First-principles data

gaseous GeMe(OH)2⁻, singlet, anion of: dihydroxo(methyl)germanium by ωB97X-D3(BJ) -> d(Ge–C) 2.028 angstrom, distance from the Ge centre to the nearest ligand O atom 1.884 angstrom, maximum centre-to-ligand Ge–O distance 1.898 angstrom, smallest carbon–germanium–oxygen angle 92 deg, maximum C-Ge-O angle 97 deg, θ_O-Ge-O 97 deg
gaseous GeMe3(SiCl3) by PBE0-D3(BJ) -> Ge-C bond length (central atom to ligand) 1.949 angstrom, Ge-Si bond length (central atom to ligand) 2.375 angstrom, q(Ge) of the central atom, IAO 0.73 e, q$_{Bader}$(Ge), central atom 1.28 e
gaseous GeMe3Et, name: ethyltrimethylgermane by ωB97X-D3(BJ) -> center-to-ligand Ge-C separation 1.959 angstrom, narrowest C–Ge–C angle 109 deg, largest C–Ge–C bond angle 110 deg
gaseous GeEtCl3, name: trichloro(ethyl)germane by ωB97X-D3(BJ) -> center-to-ligand Ge-C separation 1.928 angstrom, center-to-ligand Ge-Cl separation 2.131 angstrom, smallest carbon–germanium–chlorine angle 111 deg, maximum C-Ge-Cl angle 112 deg, narrowest Cl–Ge–Cl angle 107 deg, largest Cl–Ge–Cl bond angle 108 deg
gaseous GeEt2Cl2⁻, doublet, anion of: dichlorodiethylgermane by ωB97X-D3(BJ) -> center-to-ligand Ge-C separation 1.976 angstrom, center-to-ligand Ge-Cl separation 2.433 angstrom, θ_C-Ge-C 108 deg, ∠C–Ge–Cl 96 deg, θ_Cl-Ge-Cl 159 deg
gaseous GeMe3(NEt2)⁺, doublet, cation of: (diethylamino)trimethylgermane by ωB97X-D3(BJ) -> center-to-ligand Ge-C separation 1.933 angstrom, d(Ge–N) 1.976 angstrom, narrowest C–Ge–C angle 114 deg, largest C–Ge–C bond angle 116 deg, smallest carbon–germanium–nitrogen angle 102 deg, maximum C-Ge-N angle 105 deg
gaseous GeMe3(StBu)⁺, doublet, cation of: (tert-butanethiolato)trimethylgermane by ωB97X-D3(BJ) -> center-to-ligand Ge-C separation 1.932 angstrom, d(Ge–S) 2.365 angstrom, narrowest C–Ge–C angle 114 deg, largest C–Ge–C bond angle 117 deg, smallest carbon–germanium–sulfur angle 97 deg, maximum C-Ge-S angle 107 deg
gaseous GeMe2F2 by PBE0-D3(BJ) -> Ge-C bond length (central atom to ligand) 1.919 angstrom, Ge-F bond length (central atom to ligand) 1.733 angstrom, q(Ge) of the central atom, IAO 1.56 e, q$_{Bader}$(Ge), central atom 2.11 e
gaseous GeMe(OMe)3⁺, doublet, cation of: trimethoxy(methyl)germane by ωB97X-D3(BJ) -> center-to-ligand Ge-C separation 1.903 angstrom, distance from the Ge centre to the nearest ligand O atom 1.723 angstrom, maximum centre-to-ligand Ge–O distance 2.018 angstrom, smallest carbon–germanium–oxygen angle 101 deg, maximum C-Ge-O angle 124 deg, narrowest O–Ge–O angle 95 deg
gaseous GeMe2(SiH3)⁻, singlet, anion of: dimethyl(silyl)germanium by ωB97X-D3(BJ) -> center-to-ligand Ge-C separation 2.042 angstrom, d(Ge–Si) 2.420 angstrom, θ_C-Ge-C 96 deg, ∠C–Ge–Si 94 deg
gaseous GeMe2Cl⁻, singlet, anion of: chlorodimethylgermanium by ωB97X-D3(BJ) -> center-to-ligand Ge-C separation 2.026 angstrom, d(Ge–Cl) 2.363 angstrom, θ_C-Ge-C 95 deg, ∠C–Ge–Cl 94 deg
gaseous GeMe3(SiMe3) by PBE0-D3(BJ) -> Ge-C bond length (central atom to ligand) 1.961 angstrom, Ge-Si bond length (central atom to ligand) 2.382 angstrom, q(Ge) of the central atom, IAO 0.70 e, q$_{Bader}$(Ge), central atom 1.02 e
gaseous GeMeBr3⁺, doublet, cation of: tribromo(methyl)germane by ωB97X-D3(BJ) -> d(Ge–C) 1.913 angstrom, distance from the Ge centre to the nearest ligand Br atom 2.217 angstrom, maximum centre-to-ligand Ge–Br distance 2.348 angstrom, narrowest Br–Ge–Br angle 76 deg, largest Br–Ge–Br bond angle 111 deg, smallest bromine–germanium–carbon angle 114 deg
gaseous GeMe3(OPh), name: trimethyl(phenoxy)germane by ωB97X-D3(BJ) -> center-to-ligand Ge-C separation 1.936 angstrom, d(Ge–O) 1.813 angstrom, narrowest C–Ge–C angle 111 deg, largest C–Ge–C bond angle 113 deg, smallest carbon–germanium–oxygen angle 103 deg, maximum C-Ge-O angle 108 deg
gaseous GeEt⁺, singlet, cation of: ethylgermanium by ωB97X-D3(BJ) -> center-to-ligand Ge-C separation 1.912 angstrom
gaseous GeMe3(dmae)⁺, doublet, cation of: (2-dimethylaminoethoxy)trimethylgermane by ωB97X-D3(BJ) -> center-to-ligand Ge-C separation 1.930 angstrom, d(Ge–O) 1.846 angstrom, d(Ge–N) 4.615 angstrom, narrowest C–Ge–C angle 113 deg, largest C–Ge–C bond angle 115 deg, smallest carbon–germanium–nitrogen angle 101 deg
gaseous GeEt2 by PBE0-D3(BJ) -> Ge-C bond length (central atom to ligand) 1.995 angstrom, q(Ge) of the central atom, IAO 0.50 e, q$_{Bader}$(Ge), central atom 0.83 e